Calculated properties

| formula | system | theory | magnitude of the imaginary frequency [cm-1] | total Hirshfeld charge on the first reactant's atoms [e] |
|---|---|---|---|---|
| transition state for the oxidative addition reaction RhH(CO)₃ + H₂S → RhH₂(SH)(CO)₃ in the gas phase | along the singlet reaction coordinate | ωB97X-D3(BJ) | 749 | 0.14 |